First-principles data

Formula	Symmetry	Case	Method	Remark	Ionization potential [eV]
tetragonal MgCdSSe	P4/mmm, No. 123	(110) surface, thickness t = 10.9 Å	r2SCAN+SOC	-	5.16
trigonal IrSF	P3m1, No. 156	isolated sheet, 2-layer-thick film	rVV10	doubtful	4.87
monoclinic Zn2Sn2GeO8	C2/m, No. 12	(100) surface, thickness t = 10.4 Å	DFT (r2SCAN)	-	7.55
alpha-sodium monouranate	-	(100) surface, thickness t = 8.5 Å	DFT (PBEsol)	-	5.69
tetragonal Rb4SSe	P4/mmm, No. 123	(101) surface, thickness t = 18.0 Å	DFT (PBEsol)	-	3.03
orthorhombic Ag2CdSiSe2Te2	Fmm2, No. 42	(110) surface, thickness t = 12.1 Å	DFT (PBEsol)	doubtful: the cells may differ in a second way, such as a distortion that only some of them made, so their differences needn't come from the stated change	5.48
SbS2	C2/m	sheet, 4 layers	r2SCAN+D3(BJ)	-	4.93
BaMgAsF	-	slab model of the (100) surface, thickness: approx. 11 Å, indexing: ordered cell, substitution: Bi for outermost As	DFT (r2SCAN)	-	3.22